blödite (Na2Mg(SO4)2·4H2O); r2SCAN; stiffness coefficient c11 59.9 GPa; stiffness coefficient c12 26.4 GPa; stiffness coefficient c13 27.5 GPa; stiffness coefficient c22 59.5 GPa; stiffness coefficient c23 18.6 GPa; stiffness coefficient c33 76.5 GPa